Crystal & System & Theory & Remark & Average Mg polar off-centering along a [Å] & avg. Mg polar shift ∥ b [Å] & Polar displacement parallel to c averaged over magnesium sites [Å] & Ionic polarisation using formal charges [μC/cm2] \\
\hline
rock-salt MgO with 1 B for Mg and 1 Li for Mg in 16 formula units & lowest arrangement found, stress-free, space group Cm, pseudocubic axes a ≤ b ≤ c & r2SCAN+rVV10 & not checked against measurements; includes local shifts around the defects & 0.020 & 0.020 & 0.040 & 24.7 \\